r²SCAN run on S1 Sc5 Ta4 in I4/mmm finished: ΔH_f = -0.34 eV atom⁻¹
r2SCAN+D3(BJ)-ATM run on C₇H₆IN₃O₄S₂ in P1 finished: ΔH_f = -0.33 eV atom⁻¹
WC run on C6 Cu3 Fe1 N6 in P3̄1m (remark: doubtful: it includes the strain energy of another functional's geometry) finished: ΔH_f = 0.38 eV atom⁻¹
rSCAN run on ordered Sn₀.₁Ge₀.₃Si₀.₆ in R3m (remark: doubtful: it includes the strain energy of another functional's geometry) finished: ΔH_f = 0.07 eV atom⁻¹